DFT results

MnP (001) (Pnma), 8.7-Å-thick slab / r2SCAN (remark: doubtful) / workfunction 4.93 eV
RhLaSi₃ (100) (I4mm), 6.4-Å-thick slab / r2SCAN / workfunction 3.89 eV
MgCaSi, (010)-oriented film, approx. thickness 9 Å, Li instead of the outermost Mg / r2SCAN+rVV10 / workfunction 3.49 eV
C40 CrSi2 (P6222), (0001) surface, 6.3 Å film / AM05 (remark: doubtful) / workfunction 4.21 eV [experiment: CrSi2 (P6222): work function = 3.78 eV]
B2 AlRu (110), 10.6-Å-thick slab / PBEsol / workfunction 4.81 eV
C11b NbSi₂ (100) (I4/mmm), 4.9-Å-thick slab / r2SCAN / workfunction 4.32 eV [experiment: NbSi2 (P6222): work function = 4.34 eV]
CrTiC₂ (112̄0) (R3̄m), 4.4-Å-thick slab / optB86b-vdW (remark: doubtful) / workfunction 4.46 eV
SnNbSeS₃ (Pm), 2D sheet, number of layers: 2 / PBE+D3(BJ) / workfunction 5.52 eV